Computed values

Calculations on ZnGePAs (Cc, #9) with PBEsol (remark: doubtful) yield an average high-frequency dielectric constant of 14.18 and a n∞ (orientational average) of 3.766.
Calculations on LiAgAl2Te2Se2 (C2, #5) with PBEsol yield an average high-frequency dielectric constant of 6.925 and a n∞ (orientational average) of 2.632.
Calculations on Ba3SrHf2Se4S4 (P1) with PBEsol yield an average high-frequency dielectric constant of 5.305 and a n∞ (orientational average) of 2.303.
Calculations on the indium bismuth sulfide InBiS4 (P2/c, #13) with AK13 (remark: doubtful) yield an average high-frequency dielectric constant of 10.03 and a n∞ (orientational average) of 3.167.
Calculations on Cs5AuS2Se (P4/mmm, #123) with PBEsol yield an average high-frequency dielectric constant of 3.467 and a n∞ (orientational average) of 1.862.
With AK13, we obtain for ZrP2O6F2 (P-3m1, #164) an average high-frequency dielectric constant of 2.610, a n∞ (orientational average) of 1.615 and a birefringence (ne − no) of -0.156.
Calculations on ZrSb2O6F2 (P-3m1, #164) with AK13 yield an average high-frequency dielectric constant of 3.325, a n∞ (orientational average) of 1.823 and a birefringence (ne − no) of -0.262.
Calculations on RbIO3 (R3m, #160) (keeping the KIO3 lattice) with PBEsol yield an average high-frequency dielectric constant of 4.261, a n∞ (orientational average) of 2.064 and a birefringence (ne − no) of -0.164.